1. CoNi₃Ge₂Si₂ (space group P4mm): PBEsol volume per atom 12.0 Å^3/atom
2. GeSi3 (space group R3m), +1.5% biaxial strain in the (0001) plane: PET-MAD-S 1.6 (machine-learned potential) volume per atom 21.2 Å^3/atom
3. Ba7FePt2O12 (space group R32): PBE+U volume per atom 16.9 Å^3/atom
4. TaWCr₃Fe (space group P3̄m1): PBE volume per atom 13.2 Å^3/atom
5. In₃Al₂P₂As₃ (space group R3m): LDA volume per atom 24.6 Å^3/atom
6. Ge₂As₂Te₅ (space group P3̄m1): rev-vdW-DF2 volume per atom 28.4 Å^3/atom
7. WGe (space group Pmma): PBE volume per atom 15.5 Å^3/atom
8. Cu2CdSnTe4 (space group I-42m), at 0.5 GPa: LDA volume per atom 28.8 Å^3/atom
9. YHf₂TaO₈ (space group I4̄): PBEsol volume per atom 11.3 Å^3/atom
10. Ta2WC3 (space group Cmcm): PET-OMat-S (machine-learned potential) volume per atom 11.0 Å^3/atom
11. ZrNbO2 (space group P-6): PBE volume per atom 12.4 Å^3/atom
12. NiSnO₃ (space group R3̄): rigid-ion Morse (force field) volume per atom 11.3 Å^3/atom
13. HfZr3O8 (space group I-42m), +1% uniaxial strain along [110]: PBEsol volume per atom 11.1 Å^3/atom
14. MgCd₂ZnS₄ (space group P3m1), ordered P3m1 structure with 40% unlike-atom pairs: MACE-MPA-0 (machine-learned potential) volume per atom 23.9 Å^3/atom
15. Nb2Cr2CN (space group P4mm): PBE volume per atom 11.4 Å^3/atom
16. orthorhombic ZnSnN2 (space group Pna21): PBEsol volume per atom 13.4 Å^3/atom